Crystal & Case & Theory & Ground-state partial charge on magnesium from Bader analysis [e] & Δq$_{Bader}$(Mg) relative to the pristine bulk [e] \\
\hline
MgO & F-vacancy pair (FO–VMg), charge -1, atom: Mg with 5 O at 2.02 to 2.14 Å and 1 F at 2.18 Å, 2.2 Å from the defect & r2SCAN meta-GGA & 1.67 & 0.00 \\